Simulation summary

Within optB86b-vdW, FeTeS (Pmn2₁) (remark: doubtful) is found to have an electron effective mass of 1.38 electron masses. Within GGA-PBE, Y₂Sc₃In₃N₈ (Cmm2) is found to have an electron effective mass of 0.25 electron masses.